Computed values

GGA-PBEsol gives TiNbSi4 (space group #38) a cell parameter a of 3.577 Å, a unit cell dimension b of 3.524 Å and a c-axis lattice parameter of 13.58 Å.

PET-MAD-S 1.6 (machine-learned potential) predicts that germanium on the silicon site (Ge_Si) in CaF2-type CoSi2 (site fraction 1/16) has a ΔE_sub of 0.69 eV.

GGA-PBE predicts that strontium on the scandium site (Sr_Sc) (site 2 of 2) in Sc3Al2N5 (space group #12) (site fraction 1/9) (remark: doubtful: it includes the strain energy of another functional's geometry) has a ΔE_sub of 5.82 eV.

GGA-PBEsol gives the (001) facet of lautite (CuAsS) (5.4-Å-thick slab) an average distance from each atom to its closest neighbor of 2.156 Å, a film thickness measured between the outermost atomic centers of 4.056 Å and a minimum nearest-neighbour distance of 2.109 Å.

PBE+D4 predicts that Na2ClBr(11-20) surface (space group #166) (11.9-Å-thick slab) has a calculated E_g of 4.06 eV.

BLYP gives FePdNi(010) surface (space group #44) (8.8-Å-thick slab) a density of states N(E) averaged over approximately E_F ± 0.2 eV of 1.016 states/eV per atom, an electron spin polarization in an energy window around E_F of -69.69 % and a largest local spin magnetic moment μ_spin of 3.147 μ_B.

revPBE predicts that fluorite-type PtAl2(111) surface (space group #225) (6.8-Å-thick slab) has a surface energy γ of 1.16 J m-2.

LAK gives antimony on the germanium site (Sb_Ge) in a sheet of GeCrTe3 (site fraction 1/6) (remark: doubtful) a conduction band minimum below the vacuum level of 4.77 eV.

GGA-PBE gives the (11-20) surface of Zn4SSe2Te (space group P3m1) (6.1 Å film) an IP of 5.71 eV.

GGA-PBE predicts that HfTiSi4(010) surface (space group #38) (5.4-Å-thick slab) has a surface energy γ of 2.00 J m-2.

GGA-PBEsol gives Hf2TiC3 (space group P-3m1) a cell parameter a of 3.194 Å, a c-axis lattice parameter of 7.787 Å, a calculated density of 10.64 g cm⁻³, an average distance from each atom to its closest neighbor of 2.243 Å and a minimum nearest-neighbour distance of 2.207 Å.

MS2 predicts that W2TaMo (space group #40) has a calculated E_g of 0.00 eV.

HSE06@PBE gives a sheet of GaS (space group P-6m2) (2 layers) a calculated smallest direct gap of 3.202 eV. Experimentally, bulk GaS (hexagonal layered, P63/mmc) has a smallest direct gap of 3.1 eV.

GGA-PBE predicts that selenium on the iodine site (Se_I) in B2 RbI (site fraction 1/16) has a total spin magnetic moment of the cell of 1 μ_B and a largest local spin magnetic moment μ_spin of 0.318 μ_B.

GGA-PBE gives tungsten on the zirconium site (W_Zr) in HfZr2TiN4 (space group #123) (doped with 12.5% tungsten) a density of states N(E) averaged over approximately E_F ± 0.4 eV of 0.385 states/eV per atom.

HSE06@PBE predicts that a 2D sheet of Ge4TeSe3 has a conduction band minimum below the vacuum level of 3.22 eV.